Calculated properties

- CH3C(a) → CH3(a) + C(a) on the ruthenium (0001) surface: optB88-vdW//rev-vdW-DF2 (remark: the same calculation in rev-vdW-DF2 missed its lab check; a stray imaginary mode, so a lower structure may lie near) reaction barrier measured from the adsorbed reactant 1.48 eV
- HCN(ads) → CH(ads) + N(ads) on CoSi(100) with mixed Co/Si termination: RPBE//rev-vdW-DF2 reaction barrier measured from the adsorbed reactant 1.60 eV, saddle-point energy with respect to the gaseous reactant 0.93 eV
- reaction Ti(N(CH3)2)* → Ti(CH3NCH2)* + H* on Si/Ti-terminated Ti5Si3(0001): optB88-vdW//rev-vdW-DF2 (remark: the same calculation in rev-vdW-DF2 missed its lab check; the program warned about an electronic state) reaction barrier measured from the adsorbed reactant 0.04 eV
- Ti(NH2)Cl3(ad) → Ti(HCl)(NH)Cl2(ad) on TiN(100) (N/Ti-terminated): RPBE//rev-vdW-DF2 reaction barrier measured from the adsorbed reactant 2.36 eV
- CH2CH(ads) → CH2C(ads) + H(ads) on Si-terminated RhSi(011) (MnP type, axes b < a < c): rev-vdW-DF2 (remark: this method missed its lab check) reaction barrier measured from the adsorbed reactant 1.25 eV
- reaction Pt(acac)2* → Pt(acac)* + acac* on Si-terminated PtSi(011) (axes b < a < c), acac: acetylacetonate: RPBE//rev-vdW-DF2 (remark: DFT didn't follow the whole path) reaction barrier measured from the adsorbed reactant 0.82 eV, saddle-point energy with respect to the gaseous reactant 0.41 eV
- the reaction SiH3OH* → SiH2OH* + H* on Mo(321): RPBE//rev-vdW-DF2 (remark: it probably has a faster way to split; the top lies below the separated reactants or products) reaction barrier measured from the adsorbed reactant -0.01 eV, saddle-point energy with respect to the gaseous reactant -1.67 eV
- dissociation of adsorbed CH3N into CH2N* and H* on Si-terminated C54 TiSi2(111): optB88-vdW//rev-vdW-DF2 (remark: the same calculation in rev-vdW-DF2 missed its lab check) reaction barrier measured from the adsorbed reactant 1.18 eV